Computed values

formula  symmetry  case  functional  remark  smallest-magnitude principal value of the ²⁹Si hyperfine tensor [MHz]  ²⁹Si hyperfine parameter A2 (principal values ordered by magnitude) [MHz]  ²⁹Si principal hyperfine coupling constant of largest magnitude [MHz]
Si  -  Be interstitial (Be_i), charge +1, spin 1/2, about D3d symmetry, nucleus: Si with 4 Si at 2.35 to 2.36 Å, 5.25 Å from the atom with the most spin, mean of 6 alike  HSE  the isotropic part lacks core polarization  -8.53  -8.89  -9.64
hafnon (HfSiO4)  -  substitutional Fe on the Hf site (FeHf), charge -2, spin 2, about D2d symmetry, nucleus: Si with 4 O at 1.60 to 1.64 Å, 3.6 Å from the atom with the most spin, mean of 4 alike  HSE  the isotropic part lacks core polarization  -2.00  -2.14  -3.41
beta-Si3N4  P6_3/m, #176  substitutional Hg on the Si site (HgSi), charge 0, spin 1, about Cs symmetry, nucleus: Si with 4 N at 1.71 to 1.73 Å, 1.73 Å from the atom with the most spin  HSE  the isotropic part lacks core polarization  13.5  13.6  14.0
4H-SiC  -  Ga–Sc defect pair (GaSi–ScSi), 4H polytype, charge -1, spin 1/2, on the hexagonal site of Si and the quasi-cubic site of Si, about Cs symmetry, nucleus: Si with 4 C at 1.83 to 1.88 Å, 1.83 Å from the atom with the most spin, mean of 2 alike  HSE  the isotropic part lacks core polarization  27.7  28.0  29.4
α-quartz SiO2  P3221  S on O's site next to a vacancy of O, charge -1, spin 1/2, about C1 symmetry, nucleus: Si with 4 O at 1.58 to 1.62 Å, 5.18 Å from the atom with the most spin  HSE  a lower, rearranged state exists; the isotropic part lacks core polarization  -16.4  -16.6  -20.4